W/Ru(0001) (single adatom, 1.5% biaxial tensile strain) / transition-state theory on PBEsol with r2SCAN+rVV10's prefactor (remark: not checked against measurements) / rate per path of hopping in the easiest direction (25 °C) 75 s⁻¹ / rate per path of hopping in the easiest direction (100 °C) 9600 s⁻¹ / rate per path of hopping in the easiest direction (250 °C) 2.4e+06 s⁻¹ / rate per path of hopping in the easiest direction (400 °C) 5.3e+07 s⁻¹
single Ru adatom on a 1-ML pseudomorphic W overlayer on Ta(110) / transition-state theory on r2SCAN+rVV10 (remark: not checked against measurements; the added element's arrangement is assumed) / rate per path of hopping in the easiest direction (25 °C) 0.0066 s⁻¹ / rate per path of hopping in the easiest direction (100 °C) 4.7 s⁻¹ / rate per path of hopping in the easiest direction (250 °C) 8300 s⁻¹ / rate per path of hopping in the easiest direction (400 °C) 530000 s⁻¹
single Mo adatom on 2 ML pseudomorphic Ag/Mo(110) / transition-state theory on r2SCAN+rVV10 (remark: not checked against measurements; a lower route may have been missed; the added element's arrangement is assumed) / rate per path of hopping in the easiest direction (25 °C) 1.6e+08 s⁻¹ / rate per path of hopping in the easiest direction (100 °C) 1.1e+09 s⁻¹ / rate per path of hopping in the easiest direction (250 °C) 9.6e+09 s⁻¹ / rate per path of hopping in the easiest direction (400 °C) 3.2e+10 s⁻¹
one Cu adatom on Cu(100) with substitutional W at x = 0.25 in the first atomic layer / transition-state theory on PBEsol (remark: not checked against measurements; the added element's arrangement is assumed) / rate per path of hopping in the easiest direction (25 °C) 4600 s⁻¹ / rate per path of hopping in the easiest direction (100 °C) 280000 s⁻¹ / rate per path of hopping in the easiest direction (250 °C) 3.1e+07 s⁻¹ / rate per path of hopping in the easiest direction (400 °C) 4.3e+08 s⁻¹
single adatom of Cu on Co(0001) with one quarter of its top-layer sites taken by Pt / transition-state theory on RPBE (remark: not checked against measurements; the added element's arrangement is assumed; only a scale, as the barrier is under 3 kT) / rate per path of hopping in the easiest direction (400 °C) 1.3e+11 s⁻¹
single adatom of Ru on W(110) with one quarter of its top-layer sites taken by Ti / transition-state theory on r2SCAN+rVV10 (remark: not checked against measurements; the added element's arrangement is assumed) / rate per path of hopping in the easiest direction (25 °C) 2.2e-07 s⁻¹ / rate per path of hopping in the easiest direction (100 °C) 0.0014 s⁻¹ / rate per path of hopping in the easiest direction (250 °C) 33 s⁻¹ / rate per path of hopping in the easiest direction (400 °C) 8600 s⁻¹
Cu/Rh(111) (single adatom, 3% biaxial tensile strain) / transition-state theory on RPBE with PBEsol's prefactor (remark: not checked against measurements; the program warned about an electronic state; only a scale, as the barrier is under 3 kT) / rate per path of hopping in the easiest direction (250 °C) 2.1e+11 s⁻¹ / rate per path of hopping in the easiest direction (400 °C) 3.4e+11 s⁻¹
one W adatom on the Ir(111) surface biaxially compressed by 3% / transition-state theory on r2SCAN+rVV10 (remark: not checked against measurements) / rate per path of hopping in the easiest direction (25 °C) 620 s⁻¹ / rate per path of hopping in the easiest direction (100 °C) 55000 s⁻¹ / rate per path of hopping in the easiest direction (250 °C) 9.2e+06 s⁻¹ / rate per path of hopping in the easiest direction (400 °C) 1.6e+08 s⁻¹
C adatom on Ni(111) / transition-state theory on RPBE (remark: the same calculation in r2SCAN+rVV10 missed its lab check on barriers) / rate per path of hopping in the easiest direction (25 °C) 1.1e+08 s⁻¹ / rate per path of hopping in the easiest direction (100 °C) 1.2e+09 s⁻¹ / rate per path of hopping in the easiest direction (250 °C) 1.7e+10 s⁻¹ / rate per path of hopping in the easiest direction (400 °C) 7.4e+10 s⁻¹